hydroxylated (101) face of α-cristobalite SiO$_{2}$ with 4.9 OH nm⁻² present as single silanols, band of the torsion of CH3 bonded to N (mixed with the skeletal bend at N bonded to two C and Si; one mode per cell) at the reacting site after the step Hf-O-H* + SiH(NMe2)3 → Hf-O-SiH(NMe2)2* + HNMe2 (earlier: HfCl4 binds at O-H and loses Cl as HCl, then H2O replaces the grafted group's Cl with OH, releasing HCl (three times)), lateral cell size 1.6 nm² / rev-vdW-DF2 (remark: such values missed their lab check in r2SCAN+rVV10; the product may have lower forms) / harmonic wavenumber: 288 cm-1